DFT results

We ran r2SCAN on interstitial C in TiSi [Pnma] (remark: not checked against measurements) and found that its relative formation energy of C (most stable site = 0) under extreme Si-rich conditions, at which a native defect forms at no energy cost is 0.14 eV. When C(i)–v(Al) in HfAl3 [I4/mmm] (vacancy on the 4d Al site, in a hole beside the vacant site, D022 structure) is calculated with r2SCAN (remark: not checked against measurements), the relative formation energy of C (most stable site = 0) under extreme Al-rich conditions, at which a native defect forms at no energy cost is 2.48 eV, the relative formation energy of C (most stable site = 0) under extreme Hf-rich conditions, at which a native defect forms at no energy cost is 1.68 eV and the defect formation energy relative to the lowest-energy C site, with chemical potentials halfway between their extremes is 2.08 eV.